Task: estimate the rSCAN result for GeO (Pnma).
Answer: hole effective mass m_h* harmonically averaged over directions 0.507 m_e

Q: What does GFN1-xTB (tight binding) give for Mo2WS4Se2 (Cm) (-1.5% uniaxial strain parallel to [010])?
A: The hole effective mass m_h* harmonically averaged over directions is 1.326 m_e.

Q: What does PBEsol give for AgSbTi2O6 (R3) (-2.25% (0001) biaxial strain)?
A: The hole effective mass m_h* harmonically averaged over directions is 1.427 m_e.

Q: What does PBE+D3(BJ) give for Br2Cl3F3 (Cm) (+0.75% biaxial strain in the (001) plane)?
A: The hole effective mass m_h* harmonically averaged over directions is 3.415 m_e, the energy relative to the unstrained structure is -0.011 meV/atom and the average in-plane stress (tensile positive) is 0.112 GPa.